First-principles data

| Formula | Symmetry | Case | Theory | Remark | Result |
|---|---|---|---|---|---|
| Sn2Ge2TeSe3 | Cm | - | DFT-r2SCAN | - | density 5.733 g/cm³; mean distance to the nearest neighbour 2.744 Å; lattice constant a 14.87 Å; lattice constant b 4.136 Å; lattice constant c 7.123 Å; β of the conventional cell 98.81 ° |
| Cd3SSeTe | P3m1 | Sb_Te defect, at a (0001) biaxial strain of -1.5% (ordered structure's axes), site fraction 1/4 | DFT (LDA) | doubtful: the moment doesn't fit the electron count, so bands are partly filled on this k-mesh | net spin moment of the cell 0.667 μB; largest spin moment on one atom 0.128 μB |
| SnSi3C4(11-20) surface | P3m1 | slab thickness = 6.4 Å | DFT-PBEsol | - | mean distance to the nearest neighbour 1.852 Å; distance between the film's outermost nuclei 5.315 Å; shortest distance between two atoms 1.766 Å |
| GeSi5N8 | Pm | neutral Va_N defect (site 2 of 8), 28-atom host supercell | DFT-PBE | - | largest spin moment on one atom 0.210 μB |
| Nb2CN | C2/m | (100) surface, 6.7 Å film | PET-OMat-S (machine-learned potential) | - | surface energy 1.10 J/m² |
| Al4GaAs5(010) surface | Cm | slab thickness = 4.0 Å | MACE-MPA-0 (machine-learned potential) | - | surface energy 0.61 J/m² |
| SnGeSSe3 | - | Al_Ge defect in a sheet, x_Al = 25% | LAK | doubtful | work function 6.21 eV |
| CuAu-type BiNa | - | - | DFT-PBE | - | density of states within about 0.2 eV of the Fermi level 0.358 states/eV per atom; mean Fermi velocity 10.60 10⁵ m/s |
| NbTaHfC3 | P3m1 | Lu_Hf defect, 1 in every 4 substituted | DFT-PBE | - | density of states within about 0.4 eV of the Fermi level 0.277 states/eV per atom |
| RbCs3Br2I2(10-10) surface | R-3m | slab thickness = 7.4 Å | PBEsol0 | - | ionization potential 5.73 eV |
| IrO2 | Pa-3 | (001) surface, 9.7 Å film | DFT-PBE | - | work function 5.50 eV |
| YbZrSi2 | Amm2 | - | MACE-MPA-0 (machine-learned potential) | - | volume 19.6 Å³ per atom |
| TlLuSe2 | R-3m | neutral Va_Se defect, 28-atom supercell, elemental reference states | optB88-vdW | doubtful: it includes the strain energy of another functional's geometry | defect formation energy 4.07 eV |
| ZrHfBa4Si4O16 | P4 | - | DFT (LDA) | - | density 5.184 g/cm³; mean distance to the nearest neighbour 1.818 Å; lattice constant a 8.697 Å; lattice constant c 5.028 Å; mean distance from Hf to its 5 nearest neighbours 2.006 Å; mean distance from Zr to its 5 nearest neighbours 2.012 Å |
| stannite-type CZTSe | - | Te_Se defect, 1 in every 20 substituted | PET-OMat-S+D3(BJ) (machine-learned potential) | - | substitution energy 0.48 eV |
| magnesium germanium nitride | P3m1 | (0001) biaxial strain ε∥ = +1.6%, ordered-cell indexing | DFT-PBEsol | - | lattice constant a 3.260 Å; lattice constant c 5.327 Å |
| Ni2CoSi6(10-10) surface | P-3m1 | slab thickness = 6.6 Å | DFT-PBE | - | surface energy 1.57 J/m² |
| Ti2Zr2Te5Se3 | - | isolated sheet | revPBE | doubtful | work function 4.79 eV |
| α-Si3N4 | P31c | C substituting for N (site 4 of 4), 1 in 16 | DFT-r2SCAN | - | net spin moment of the cell 1 μB; largest spin moment on one atom 0.389 μB |
| MgZn2-type Al2Hf | - | Sc_Hf defect, 1 in every 12 substituted | SCAN | - | density of states within about 0.4 eV of the Fermi level 0.342 states/eV per atom |
| MoSeTe | R3m | - | PET-OMAD-S+D3(BJ) (machine-learned potential) | - | volume 20.5 Å³ per atom |
| α′-gallium(III) sulfide | Cc | neutral Va_S defect (site 2 of 3), 30-atom host supercell | DFT-PBE | - | mean outward shift of the defect site's first shell of neighbours -0.038 Å; largest shift of a host atom 0.677 Å |
| Al3CuAg | P3m1 | Pb_Ag defect, 1 in every 6 substituted | DFT-r2SCAN | - | lattice constant a 4.208 Å; lattice constant c 5.367 Å; mean distance from the doped site to its 11 nearest neighbours 3.075 Å; change in volume per atom 3.241 % |
| Zr2Se3S3 | Pm | isolated sheet, 2-layer stack | PBE0@PBE | - | computed smallest direct gap 1.932 eV |